| Formula | Space group | Theory | Remark | K/μ | Longitudinal sound velocity [km s⁻¹] | Shear wave velocity [km s⁻¹] | Debye-averaged speed of sound [km s⁻¹] | Debye temperature T_D [K] | κ_L,min [W m-1 K-1] |
|---|---|---|---|---|---|---|---|---|---|
| orthorhombic intermetallic Sc6Co5Cu | No. 71 | r2SCAN | metallic, and in good metals electrons carry most of the heat | 1.57 | 5.68 | 3.34 | 3.70 | 438 | 1.1 |
| tetragonal magnesium ruthenium silicide (MgRu2Si2) | No. 139 | r2SCAN | metallic, and in good metals electrons carry most of the heat | 2.79 | 6.26 | 3.08 | 3.46 | 412 | 1.1 |
| tetragonal intermetallic BaRh2InGa | No. 129 | r2SCAN | metallic, and in good metals electrons carry most of the heat | 3.06 | 3.92 | 1.87 | 2.10 | 225 | 0.55 |
| tetragonal Y4SiAs2Se | No. 119 | r2SCAN | metallic, and in good metals electrons carry most of the heat | 1.47 | 5.38 | 3.21 | 3.56 | 364 | 0.78 |